Computed values

1. Sc2WOs4IrB2 in #127: PBEsol net moment 0.00 μB/atom
2. LiBe4In4Al5Si6N20 in #7: HSE06 calculated least direct gap 4.67 eV, density 4.42 g/cm³, energy above competing phases 67 meV/atom
3. MgBe3TiB3P3O18 in #159: HSE06 volume 10.5 Å³/atom
4. V3O7 in #11: r2SCAN+U+rVV10 volume 13.7 Å³/atom